Ru4Sn6Sr (I-42m) was studied in r2SCAN, where its Drude plasma frequency equals 0.99 eV, its rms band velocity at the Fermi level equals 1.26 ×10⁵ m/s, its ρ0 × λ equals 72.6 ×10⁻¹⁶ Ω m², its minimum plasma frequency equals 0.86 eV, its maximum Drude plasma frequency equals 1.22 eV and its ρλ along the most favorable axis equals 48.5 ×10⁻¹⁶ Ω m².
Within r2SCAN, Pd7Ta (I4/mmm) is found to have a Drude plasma frequency of 3.83 eV, an rms band velocity at the Fermi level of 5.06 ×10⁵ m/s, a ρ0 × λ of 18.2 ×10⁻¹⁶ Ω m², a minimum plasma frequency of 3.67 eV, a maximum Drude plasma frequency of 3.91 eV and a ρλ along the most favorable axis of 17.7 ×10⁻¹⁶ Ω m².
Mg4Pd2Zn (P4/mmm) was studied in r2SCAN, where its Drude plasma frequency equals 6.80 eV, its rms band velocity at the Fermi level equals 10.2 ×10⁵ m/s, its ρ0 × λ equals 11.3 ×10⁻¹⁶ Ω m², its minimum plasma frequency equals 6.38 eV, its maximum Drude plasma frequency equals 7.01 eV and its ρλ along the most favorable axis equals 10.5 ×10⁻¹⁶ Ω m².
Mg4Sn (Imma) was studied in r2SCAN, where its Drude plasma frequency equals 5.48 eV, its rms band velocity at the Fermi level equals 8.64 ×10⁵ m/s, its ρ0 × λ equals 14.9 ×10⁻¹⁶ Ω m², its minimum plasma frequency equals 4.85 eV, its maximum Drude plasma frequency equals 6.01 eV and its ρλ along the most favorable axis equals 12.6 ×10⁻¹⁶ Ω m².
DyNiSb2 (P4/nmm) was studied in r2SCAN, where its Drude plasma frequency equals 4.12 eV, its rms band velocity at the Fermi level equals 5.16 ×10⁵ m/s, its ρ0 × λ equals 16.8 ×10⁻¹⁶ Ω m², its minimum plasma frequency equals 2.60 eV, its maximum Drude plasma frequency equals 4.70 eV and its ρλ along the most favorable axis equals 13.2 ×10⁻¹⁶ Ω m².
Within r2SCAN, Cu3Si (Cmcm) is found to have a Drude plasma frequency of 6.56 eV, an rms band velocity at the Fermi level of 8.60 ×10⁵ m/s, a ρ0 × λ of 10.2 ×10⁻¹⁶ Ω m², a minimum plasma frequency of 5.92 eV, a maximum Drude plasma frequency of 7.41 eV and a ρλ along the most favorable axis of 8.24 ×10⁻¹⁶ Ω m².
AuMg2 (P-62m) was studied in r2SCAN, where its Drude plasma frequency equals 5.70 eV, its rms band velocity at the Fermi level equals 8.83 ×10⁵ m/s, its ρ0 × λ equals 14.1 ×10⁻¹⁶ Ω m², its minimum plasma frequency equals 5.53 eV, its maximum Drude plasma frequency equals 6.04 eV and its ρλ along the most favorable axis equals 13.6 ×10⁻¹⁶ Ω m².
NiRh4Sn3Sr2 (P-4m2) was studied in r2SCAN, where its Drude plasma frequency equals 2.41 eV, its rms band velocity at the Fermi level equals 2.94 ×10⁵ m/s, its ρ0 × λ equals 27.1 ×10⁻¹⁶ Ω m², its minimum plasma frequency equals 1.84 eV, its maximum Drude plasma frequency equals 2.66 eV and its ρλ along the most favorable axis equals 23.9 ×10⁻¹⁶ Ω m².
Within r2SCAN, InNiSr (C2/m) is found to have a Drude plasma frequency of 3.39 eV, an rms band velocity at the Fermi level of 4.56 ×10⁵ m/s, a ρ0 × λ of 22.1 ×10⁻¹⁶ Ω m², a minimum plasma frequency of 1.88 eV, a maximum Drude plasma frequency of 4.43 eV and a ρλ along the most favorable axis of 13.7 ×10⁻¹⁶ Ω m².
Within r2SCAN, AgAu3Y2 (P4mm) is found to have a Drude plasma frequency of 4.43 eV, an rms band velocity at the Fermi level of 6.61 ×10⁵ m/s, a ρ0 × λ of 17.4 ×10⁻¹⁶ Ω m², a minimum plasma frequency of 4.21 eV, a maximum Drude plasma frequency of 4.54 eV and a ρλ along the most favorable axis of 16.7 ×10⁻¹⁶ Ω m².
Within r2SCAN, Sc3Se (Cmcm) is found to have a Drude plasma frequency of 2.28 eV, an rms band velocity at the Fermi level of 2.48 ×10⁵ m/s, a ρ0 × λ of 24.5 ×10⁻¹⁶ Ω m², a minimum plasma frequency of 0.99 eV, a maximum Drude plasma frequency of 2.97 eV and a ρλ along the most favorable axis of 15.2 ×10⁻¹⁶ Ω m².
Mg4Ga2Sn3 (P-1) was studied in r2SCAN, where its Drude plasma frequency equals 7.01 eV, its rms band velocity at the Fermi level equals 11.1 ×10⁵ m/s, its ρ0 × λ equals 11.8 ×10⁻¹⁶ Ω m², its minimum plasma frequency equals 5.87 eV, its maximum Drude plasma frequency equals 7.68 eV and its ρλ along the most favorable axis equals 9.97 ×10⁻¹⁶ Ω m².
Y2PtGa3 (Fmmm) was studied in r2SCAN, where its Drude plasma frequency equals 3.99 eV, its rms band velocity at the Fermi level equals 5.46 ×10⁵ m/s, its ρ0 × λ equals 18.2 ×10⁻¹⁶ Ω m², its minimum plasma frequency equals 3.09 eV, its maximum Drude plasma frequency equals 5.01 eV and its ρλ along the most favorable axis equals 11.0 ×10⁻¹⁶ Ω m².
Within r2SCAN, ScY (C2/m) is found to have a Drude plasma frequency of 1.79 eV, an rms band velocity at the Fermi level of 1.91 ×10⁵ m/s, a ρ0 × λ of 32.1 ×10⁻¹⁶ Ω m², a minimum plasma frequency of 1.10 eV, a maximum Drude plasma frequency of 2.09 eV and a ρλ along the most favorable axis of 23.5 ×10⁻¹⁶ Ω m².
Ag2AlGaLa (P4/nmm) was studied in r2SCAN, where its Drude plasma frequency equals 4.72 eV, its rms band velocity at the Fermi level equals 5.38 ×10⁵ m/s, its ρ0 × λ equals 12.8 ×10⁻¹⁶ Ω m², its minimum plasma frequency equals 3.58 eV, its maximum Drude plasma frequency equals 5.20 eV and its ρλ along the most favorable axis equals 10.8 ×10⁻¹⁶ Ω m².
MgPd2Sn (P4/mmm) was studied in r2SCAN, where its Drude plasma frequency equals 7.33 eV, its rms band velocity at the Fermi level equals 10.6 ×10⁵ m/s, its ρ0 × λ equals 9.95 ×10⁻¹⁶ Ω m², its minimum plasma frequency equals 7.06 eV, its maximum Drude plasma frequency equals 7.83 eV and its ρλ along the most favorable axis equals 9.12 ×10⁻¹⁶ Ω m².
Within r2SCAN, AgBaIn2Sn (I4mm) is found to have a Drude plasma frequency of 3.65 eV, an rms band velocity at the Fermi level of 8.01 ×10⁵ m/s, a ρ0 × λ of 32.2 ×10⁻¹⁶ Ω m², a minimum plasma frequency of 1.69 eV, a maximum Drude plasma frequency of 4.31 eV and a ρλ along the most favorable axis of 23.6 ×10⁻¹⁶ Ω m².
Within r2SCAN, Al8Ca3Y (R3m) is found to have a Drude plasma frequency of 4.75 eV, an rms band velocity at the Fermi level of 6.72 ×10⁵ m/s, a ρ0 × λ of 15.0 ×10⁻¹⁶ Ω m², a minimum plasma frequency of 4.46 eV, a maximum Drude plasma frequency of 4.88 eV and a ρλ along the most favorable axis of 14.3 ×10⁻¹⁶ Ω m².
Within r2SCAN, SrMnZr2N4 (Cmcm) is found to have a Drude plasma frequency of 1.37 eV, an rms band velocity at the Fermi level of 2.46 ×10⁵ m/s, a ρ0 × λ of 71.9 ×10⁻¹⁶ Ω m², a minimum plasma frequency of 0.98 eV, a maximum Drude plasma frequency of 1.81 eV and a ρλ along the most favorable axis of 46.2 ×10⁻¹⁶ Ω m².
Within r2SCAN, Cu14GaSi (Amm2) is found to have a Drude plasma frequency of 6.37 eV, an rms band velocity at the Fermi level of 7.73 ×10⁵ m/s, a ρ0 × λ of 10.1 ×10⁻¹⁶ Ω m², a minimum plasma frequency of 6.03 eV, a maximum Drude plasma frequency of 6.82 eV and a ρλ along the most favorable axis of 9.56 ×10⁻¹⁶ Ω m².
B2GaIr5Mg2 (P4/mbm) was studied in r2SCAN, where its Drude plasma frequency equals 4.60 eV, its rms band velocity at the Fermi level equals 6.59 ×10⁵ m/s, its ρ0 × λ equals 16.7 ×10⁻¹⁶ Ω m², its minimum plasma frequency equals 3.89 eV, its maximum Drude plasma frequency equals 5.75 eV and its ρλ along the most favorable axis equals 11.1 ×10⁻¹⁶ Ω m².
Al3CoCuHf3Ir (P-6) was studied in r2SCAN, where its Drude plasma frequency equals 2.91 eV, its rms band velocity at the Fermi level equals 5.22 ×10⁵ m/s, its ρ0 × λ equals 32.4 ×10⁻¹⁶ Ω m², its minimum plasma frequency equals 0.75 eV, its maximum Drude plasma frequency equals 4.93 eV and its ρλ along the most favorable axis equals 11.6 ×10⁻¹⁶ Ω m².
Within r2SCAN, HfTa5 (Cmmm) is found to have a Drude plasma frequency of 6.33 eV, an rms band velocity at the Fermi level of 4.40 ×10⁵ m/s, a ρ0 × λ of 5.83 ×10⁻¹⁶ Ω m², a minimum plasma frequency of 5.19 eV, a maximum Drude plasma frequency of 6.90 eV and a ρλ along the most favorable axis of 5.06 ×10⁻¹⁶ Ω m².
ScZrCo2Al (Imm2) was studied in r2SCAN, where its Drude plasma frequency equals 3.03 eV, its rms band velocity at the Fermi level equals 3.24 ×10⁵ m/s, its ρ0 × λ equals 19.5 ×10⁻¹⁶ Ω m², its minimum plasma frequency equals 1.83 eV, its maximum Drude plasma frequency equals 4.16 eV and its ρλ along the most favorable axis equals 11.2 ×10⁻¹⁶ Ω m².
Within r2SCAN, La3Ni4Al4 (I-43m) is found to have a Drude plasma frequency of 2.46 eV, an rms band velocity at the Fermi level of 2.93 ×10⁵ m/s, a ρ0 × λ of 26.2 ×10⁻¹⁶ Ω m² and a current spin polarization of 48 %.
Within r2SCAN, NbAl (P21/m) is found to have a Drude plasma frequency of 4.42 eV, an rms band velocity at the Fermi level of 4.98 ×10⁵ m/s, a ρ0 × λ of 13.5 ×10⁻¹⁶ Ω m², a minimum plasma frequency of 3.58 eV, a maximum Drude plasma frequency of 5.05 eV and a ρλ along the most favorable axis of 11.3 ×10⁻¹⁶ Ω m².
Within r2SCAN, RhPd2AgIn4 (R-3m) is found to have a Drude plasma frequency of 6.35 eV, an rms band velocity at the Fermi level of 8.17 ×10⁵ m/s, a ρ0 × λ of 10.4 ×10⁻¹⁶ Ω m², a minimum plasma frequency of 5.53 eV, a maximum Drude plasma frequency of 6.72 eV and a ρλ along the most favorable axis of 9.69 ×10⁻¹⁶ Ω m².
AuHfMoTi (P4mm) was studied in r2SCAN, where its Drude plasma frequency equals 4.54 eV, its rms band velocity at the Fermi level equals 4.26 ×10⁵ m/s, its ρ0 × λ equals 10.8 ×10⁻¹⁶ Ω m², its minimum plasma frequency equals 4.28 eV, its maximum Drude plasma frequency equals 4.66 eV and its ρλ along the most favorable axis equals 10.4 ×10⁻¹⁶ Ω m².
Within r2SCAN, In2PSr6 (P21/c) is found to have a Drude plasma frequency of 1.12 eV, an rms band velocity at the Fermi level of 2.60 ×10⁵ m/s, a ρ0 × λ of 109 ×10⁻¹⁶ Ω m², a minimum plasma frequency of 0.89 eV, a maximum Drude plasma frequency of 1.35 eV and a ρλ along the most favorable axis of 76.4 ×10⁻¹⁶ Ω m².
Within r2SCAN, TiRu3O8 (Immm) is found to have a Drude plasma frequency of 1.99 eV, an rms band velocity at the Fermi level of 2.82 ×10⁵ m/s, a ρ0 × λ of 37.6 ×10⁻¹⁶ Ω m², a minimum plasma frequency of 1.38 eV, a maximum Drude plasma frequency of 2.58 eV and a ρλ along the most favorable axis of 25.9 ×10⁻¹⁶ Ω m².
Within r2SCAN, AgBa4Pd3 (Pmm2) is found to have a Drude plasma frequency of 2.89 eV, an rms band velocity at the Fermi level of 4.89 ×10⁵ m/s, a ρ0 × λ of 30.9 ×10⁻¹⁶ Ω m², a minimum plasma frequency of 2.65 eV, a maximum Drude plasma frequency of 3.20 eV and a ρλ along the most favorable axis of 26.7 ×10⁻¹⁶ Ω m².
Within r2SCAN, B3ReU (P63/mmc) is found to have a Drude plasma frequency of 2.19 eV, an rms band velocity at the Fermi level of 2.09 ×10⁵ m/s, a ρ0 × λ of 26.7 ×10⁻¹⁶ Ω m², a minimum plasma frequency of 1.81 eV, a maximum Drude plasma frequency of 2.81 eV and a ρλ along the most favorable axis of 18.5 ×10⁻¹⁶ Ω m².